Computed values

## aluminium sulfide in Cm, no. 8
DFT-HSE06 results
hole effective mass m_h* harmonically averaged over directions: 1.063 m_e

## Li2UBr6 in P-31c, no. 163
LDA+U results
remark: not the ground state
hole effective mass m_h* harmonically averaged over directions: 1.046 m_e
maximum atom-resolved spin moment: 1.937 μB

## Lu3ScH4O4Se4 in Cm
DFT-PBEsol results
hole effective mass m_h* harmonically averaged over directions: 0.685 m_e
formation energy referenced to the P21/m phases of LuHOSe and ScHOSe: 3.316 meV per atom

## RbSrSb in P4/nmm, no. 129
DFT-PBEsol results
remark: doubtful
hole effective mass m_h* harmonically averaged over directions: 0.888 m_e

## InGa2Al3P6 in C2
DFT-r2SCAN results
hole effective mass m_h* harmonically averaged over directions: 0.303 m_e

## InAl2P2As in Cm, no. 8
DFT-r2SCAN results
hole effective mass m_h* harmonically averaged over directions: 0.309 m_e

## CaOBr in C2/m, no. 12
r2SCAN+D3(BJ) results
remark: doubtful
hole effective mass m_h* harmonically averaged over directions: 1.168 m_e

## Au2SeCl2 in P-1
r2SCAN+D3(BJ) results
remark: doubtful: the gap is so narrow that the bands may be inverted
hole effective mass m_h* harmonically averaged over directions: 0.546 m_e

## In4Se3S in P2/m, no. 10
r2SCAN+D3(BJ) results
hole effective mass m_h* harmonically averaged over directions: 0.261 m_e

## K2SBr5Cl in I4mm, no. 107
TPSS results
remark: doubtful
hole effective mass m_h* harmonically averaged over directions: 1.099 m_e

## Ga6Al4As3NP6 in C2
DFT-r2SCAN results
hole effective mass m_h* harmonically averaged over directions: 0.294 m_e
formation energy referenced to the I-4m2 phases of Ga3Al2N2P3 and Ga3Al2As2P3: 5.805 meV per atom

## CdInSbSe in R3m, no. 160
TASK results
hole effective mass m_h* harmonically averaged over directions: 0.134 m_e